Calculated properties

Within rev-vdW-DF2//r2SCAN+rVV10, the reaction O-H* + TiCl4 → O-TiCl3* + HCl (first ligand exchange) on hydroxylated α-Al2O3 (1-102) with terminal and bridging OH densities of 4.1 and 4.1 nm⁻² respectively (1.22 nm² surface cell) (remark: not checked against measurements; other bonds change too) is found to have a reaction energy (from the separated reactants to the separated products) of -1.41 eV.
The reaction AlMe2* → AlMe* + Me* (further dissociation; following AlMe3 → AlMe2* + Me*; the grafted Al is bonded to one N of the surface) on clean (100) surface of TiN (surface cell area 1.16 nm²) was studied in r2SCAN+rVV10 (remark: not checked against measurements; its electronic state is in doubt), where its reaction energy equals 0.88 eV.